Simulation summary

At the PBE level, YTaMo$_{4}$ (space group F$\bar{4}$3m) shows a formation energy of 0.09 eV per atom.
At the PET-MAD-S 1.6 (machine-learned potential) level, layered perovskite KLaTiO$_{4}$(100) surface (3.8 Å film) shows a surface energy of 0.78 J/m².
At the AM05 level, a neutral Ru vacancy in B20 RuGe (space group P213) (32-atom cell, Ge-rich) (remark: doubtful: it includes the strain energy of another functional's geometry) shows a formation energy of 0.44 eV.
According to PET-OMat-S (machine-learned potential), Ta$_{2}$NbN$_{3}$ (space group P$\bar{6}$) has a bulk modulus of 299 GPa.
At the PBEsol level, Si$_{\mathrm{N}}$ in hexagonal InN (under -1.5% of biaxial strain in the (0001) plane, 1 in 18) shows a substitution energy of 3.44 eV.
According to LDA, As$_{\mathrm{Zn}}^{0}$ in RbZn$_{4}$As$_{3}$ (space group P4/mmm) (32-atom cell, from the pure elements) (remark: doubtful: it includes the strain energy of another functional's geometry) has a formation energy of 1.55 eV.
According to PBE+D3(BJ), GaAlO$_{3}$ (space group R32) has a volume of 9.3 Å³ per atom.
According to r2SCAN, the (110) surface of TiWRuCu (space group P4mm) (8.8 Å film) has a work function of 4.61 eV.
At the PBEsol level, the (110) surface of Heusler Co2MnGa (space group Fm-3m) (6.0 Å film) shows a surface energy of 2.44 J/m².
According to PBE, N substituting for O in anatase TiO2 (space group I41/amd) (under +2.4% of biaxial strain in the (001) plane, 25% N) (remark: doubtful) has a largest spin moment on one atom of 0.566 μB.
At the PBE level, InGa$_{2}$SbAs$_{2}$(11$\bar{2}$0) surface (space group P3m1) (4.3 Å film) shows an ionization energy of 5.06 eV.
At the optB88-vdW level, V$_{\mathrm{O}}^{0}$ (next to 2 Fe and 1 Sb) in FeSbO$_{4}$ (space group Cmmm) (24-atom cell, from the pure elements) (remark: doubtful: it includes the strain energy of another functional's geometry) shows a formation energy of 2.13 eV.
According to rev-vdW-DF2, Cr$_{\mathrm{i}}^{0}$ in CrSiTe$_{3}$ (space group R$\bar{3}$) (30-atom cell) has a largest shift of a host atom of 0.085 Å.
At the PBE level, Nb$_{\mathrm{K}}^{0}$ in K$_{3}$B$_{2}$Nb$_{3}$O$_{12}$ (space group P$\bar{6}$2m) (40-atom cell, from the pure elements) shows a formation energy of 5.86 eV.
At the WC level, K(110) surface (space group Im$\bar{3}$m) (7.5 Å film) shows a work function of 2.42 eV. As measured, the (110) surface of K (Im-3m) has a work function of 2.39 eV (single crystal, (110) face).
According to r2SCAN+D3(BJ)-ATM, Ga3AlAs2P2 (space group Cm) has a volume of 21.3 Å³ per atom.
According to PET-OMat-S+D3(BJ) (machine-learned potential), PbSiN2 (space group P3m1) has a formation energy of -0.23 eV per atom.
At the PBE level, Zr$_{4}$CN$_{3}$(010) surface (space group C2/m) (8.1 Å film) shows a work function of 2.49 eV.
According to PBEsol, Ge substituting for Ga in a sheet of InGaS2 (11.1% Ge) (remark: doubtful) has a work function of 4.96 eV.
At the PBE+D3 level, a free-standing 2D crystal of β-GaTe (1 layer) (remark: doubtful: it includes the strain energy of another functional's geometry) shows a formation energy of -0.30 eV per atom.
At the PET-MAD-S 1.6+D3(BJ) (machine-learned potential) level, B1 NaH(001) surface (12.0 Å film) shows a surface energy of 0.41 J/m².
According to PBEsol, SnGeSi4 (space group Imm2) (remark: doubtful: the gap is so narrow that the bands may be inverted) has an electron effective mass of 0.28 electron masses.
According to PBEsol, HfSnGe$_{2}$O$_{8}$ (space group I$\bar{4}$) has a lattice constant a of 4.838 Å and a lattice constant c of 10.61 Å.
At the PBE level, ordered Sc$_{0.5}$In$_{0.5}$N(010) surface (space group C2/m) (8.2 Å film) shows a surface energy of 2.01 J/m².
According to vdW-DF-cx, a free-standing 2D crystal of ordered GeS$_{0.5}$Se$_{0.5}$ (space group P2$_{1}$/m) (3 layers) has a cleavage energy of 0.60 J/m².
According to PBE, HgSb$_{4}$(001) surface (space group P2$_{1}$/c) (9.5 Å film) has a work function of 4.46 eV.
According to MACE-MPA-0 (machine-learned potential), Te$_{\mathrm{i}}^{0}$ in ordered CdSe$_{0.2}$Te$_{0.8}$ (space group Cm) (30-atom cell, from the pure elements) has a formation energy of 1.27 eV.
According to rev-vdW-DF2, a free-standing 2D crystal of HfSTe (space group P3m1) (3 layers) has a density of states within about 0.2 eV of the Fermi level of 0.132 states/eV per atom.
According to RPBE, a neutral Al-on-In antisite in InAlO3 (space group R32) (40-atom cell, from the pure elements) (remark: doubtful: it includes the strain energy of another functional's geometry) has a formation energy of -3.65 eV.
At the PBE level, Y$_{4}$Hf$_{3}$ZrO$_{14}$ (space group R$\bar{3}$m) shows a density of 6.894 g/cm³, a mean distance to the nearest neighbour of 2.129 Å, a lattice constant a of 7.438 Å, a lattice constant c of 18.20 Å, a mean distance from Hf to its 6 nearest neighbours of 2.073 Å and a mean distance from Zr to its 6 nearest neighbours of 2.092 Å.
At the PBE level, a neutral S vacancy (next to 3 Hg and 1 Mg) in HgMgS2 (space group P3m1) (36-atom cell) shows a mean outward shift of the defect site's first shell of neighbours of -0.133 Å and a largest shift of a host atom of 1.262 Å.
According to HSEsol, the (001) surface of rock-salt ZnO (space group Fm-3m) (4.3 Å film) has a calculated band gap of 2.37 eV. Measurements on bulk ZnO (wurtzite, P63mc) find a band gap of 3.37 eV (bulk).